Simulation summary

CoCrS2Br2 (space group Pmm2), sheet, 2 ML
functional: rVV10
largest on-site spin moment: 2.575 Bohr magnetons

tin(II) oxide (SnO) (space group Pmn21), Cl at the O position (ClO), 1 in every 16 substituted
functional: r2SCAN+D3(BJ)
largest on-site spin moment: 0.055 Bohr magnetons